Simulation summary

| compound | system | functional | remark | result |
|---|---|---|---|---|
| amorphous In-Zn mixed oxide with a molar In-to-Zn ratio of 1:2 | O atom (bonded to 2 In and 1 Zn; 2.31 Å from the defect) at an O vacancy (charge +2; the missing O was bonded to 1 In and 3 Zn; nearest metals In at 2.3 Å, Zn at 2.4 Å, Zn at 2.5 Å, Zn at 2.7 Å and Zn at 3.3 Å) | LAK on r²SCAN geometries | such values missed their lab check; a learned potential made the glass | NQCC C_Q for ¹⁷O 4.45 MHz |
| amorphous InGaZnO4 (cooled at 270 K/ps) | O atom (bonded to 2 Ga and 1 Zn; 2.94 Å from the defect) at an O vacancy (charge 0; the missing O was bonded to 1 In, 1 Ga and 2 Zn; nearest metals In at 1.6 Å, Zn at 1.8 Å, Ga at 2.3 Å, Zn at 2.8 Å and Ga at 3.4 Å) | DFT-r2SCAN | such values missed their lab check; a learned potential made the glass | NQCC C_Q for ¹⁷O 5.49 MHz; quadrupole asymmetry parameter η 0.78 |
| amorphous oxide with a metal composition of In:Ga:Zn = 3:1:1 | O atom (bonded to 2 In and 1 Ga at 1.83 to 2.12 Å), pristine structure from quench run 2 | DFT-r2SCAN | such values missed their lab check; a learned potential made the glass | NQCC C_Q for ¹⁷O 5.75 MHz; quadrupole asymmetry parameter η 0.36 |
| amorphous oxide with a metal composition of In:Ga:Zn = 1:3:6 | O atom (bonded to 2 Ga and 1 Zn at 1.85 to 1.90 Å), pristine structure from quench run 4 | r²SCAN with semicore states | such values missed their lab check; a learned potential made the glass | NQCC C_Q for ¹⁷O 4.66 MHz |